{"formula": "C13H17NO3S3", "sg": "P-1", "xc": "r2SCAN+rVV10", "energy above hull (E_hull) [meV/atom]": 173, "cohesive energy of the solid [eV atom⁻¹]": 4.60, "density ρ [g/cm^3]": 1.57}
{"formula": "Na₃Ag(NO₃)₄", "sg": "R32, #155", "xc": "r²SCAN", "electric field gradient Vzz at Na [×10²¹ V/m²]": -0.153, "sodium electric field gradient (EFG) asymmetry parameter": 0.23, "absolute value of the nuclear quadrupole coupling constant of sodium [MHz]": 0.386, "highest Na NQR frequency [MHz]": 0.195, "electric field gradient Vzz at Ag [×10²¹ V/m²]": -1.56, "silver electric field gradient (EFG) asymmetry parameter": 0.00}
{"formula": "Rb₃NdDy₂S₆", "sg": "C2/m, #12", "xc": "HSE", "remark": "4f levels left out", "theoretical Eg (direct) [eV]": 3.53}
{"formula": "LaHfSbO₆", "sg": "P-31c, #163", "xc": "r2SCAN shifted to the HSE06 gap", "ordinary index no at 589 nm (E ⊥ c)": 1.95, "refractive index nc at 589 nm": 1.89}
{"formula": "CsLiInBr₃", "sg": "P2₁/m, #11", "xc": "r2SCAN + spin-orbit coupling", "valence-band spin splitting Δv [meV]": 0.00, "k-linear spin-splitting coefficient of the valence band [eV Å]": 0.00, "conduction-band spin splitting [meV]": 0.00, "SOC-induced spin-splitting parameter α (conduction band) [eV Å]": 0.00}
{"formula": "CsFeSbF₆", "sg": "P1, #1", "xc": "r2SCAN+U", "VB1–VB2 splitting in the spin channel of the VBM [eV]": 1.47, "absolute energy difference between the majority- and minority-spin VBMs [eV]": 1.31}
{"formula": "Sc₄AuSbO", "sg": "Cmcm, #63", "xc": "r²SCAN", "3d-projected local density of states at the Fermi level per eV per scandium atom": 0.46, "5d-projected local density of states at the Fermi level per eV per gold atom": 0.038, "5s-projected local density of states at the Fermi level per eV per antimony atom": 0.009, "5p-projected local density of states at the Fermi level per eV per antimony atom": 0.048, "2p-projected local density of states at the Fermi level per eV per oxygen atom": 0.023}
{"formula": "Sr₂Eu₂SbAsO", "sg": "I4mm, #107", "xc": "r2SCAN+rVV10", "average Sr Bader charge [e]": 1.42, "average Eu Bader charge [e]": 1.31, "average Sb Bader charge [e]": -2.00, "average As Bader charge [e]": -1.99, "average O Bader charge [e]": -1.47}
{"formula": "V₄AlC₂S", "sg": "P-6m2, #187", "xc": "r²SCAN", "electric field gradient Vzz at Al [×10²¹ V/m²]": -3.86, "aluminum electric field gradient (EFG) asymmetry parameter": 0.00, "absolute value of the nuclear quadrupole coupling constant of aluminum [MHz]": 13.7, "highest Al NQR frequency [MHz]": 4.10, "electric field gradient Vzz at C [×10²¹ V/m²]": 0.36, "carbon electric field gradient (EFG) asymmetry parameter": 0.00}
{"formula": "ScCu3Al2", "sg": "P63/mmc", "xc": "r²SCAN", "shear modulus μ [GPa]": 68.5, "modulus of elasticity in tension [GPa]": 172, "Poisson coefficient": 0.26, "density ρ [g/cm^3]": 5.53, "bulk modulus [GPa]": 117, "AU": 0.08}
{"formula": "ScPd₂AgGa₂", "sg": "P-3m1, #164", "xc": "r²SCAN", "nearest-neighbour Pd–Ga distance [Å]": 2.54, "nearest-neighbour Pd–Ag distance [Å]": 2.89, "nearest-neighbour Sc–Ag distance [Å]": 2.93}
{"formula": "Ba₂BeSb₂", "sg": "Ibam, #72", "xc": "r2SCAN + spin-orbit coupling", "valence-band spin splitting Δv [meV]": 0.00, "k-linear spin-splitting coefficient of the valence band [eV Å]": 0.00, "conduction-band spin splitting [meV]": 0.00, "SOC-induced spin-splitting parameter α (conduction band) [eV Å]": 0.00}
{"formula": "Ba₅Sr₇", "sg": "C2/m, #12", "xc": "r²SCAN", "avg. Bader vol. (Ba) [Å3]": 55.5, "avg. Bader vol. (Sr) [Å3]": 62.1}
{"formula": "SrPb₅Se₆", "sg": "C2/m, #12", "xc": "r2SCAN+rVV10", "energy above hull (E_hull) [meV/atom]": 7, "cohesive energy of the solid [eV atom⁻¹]": 3.76, "density ρ [g/cm^3]": 7.56, "formation energy per atom including spin-orbit coupling [eV atom⁻¹]": -0.859}
{"formula": "La₁₂Co₆Ni", "sg": "Im-3, #204", "xc": "r²SCAN", "absolute value of the nuclear quadrupole coupling constant of cobalt [MHz]": 29.6, "highest Co NQR frequency [MHz]": 6.33, "electric field gradient Vzz at Ni [×10²¹ V/m²]": -0.10, "nickel electric field gradient (EFG) asymmetry parameter": 0.81, "absolute value of the nuclear quadrupole coupling constant of nickel [MHz]": 0.410, "highest Ni NQR frequency [MHz]": 0.226}
{"formula": "LaNi₄Zn", "sg": "P-6m2, #187", "xc": "r²SCAN", "density of electronic states at εF [per eV per atom]": 0.67}